Computed values

1. non-crystalline In-Ga oxide of metal composition In:Ga = 1:5, O atom (bonded to 1 In and 2 Ga; 2.68 Å from the defect) at an O vacancy holding one H (charge -1; as H on metal; the missing O was bonded to 1 In and 2 Ga; nearest metals Ga at 1.8 Å, In at 2.1 Å, Ga at 2.1 Å, Ga at 3.4 Å and Ga at 3.6 Å): HSE06 on r2SCAN geometries (remark: such values missed their lab check; a learned potential made the glass; metals trap two of the electrons, and in HSE06 such forms are almost never as stable as charge +1) ¹⁷O quadrupole coupling constant (C_Q) 5.16 MHz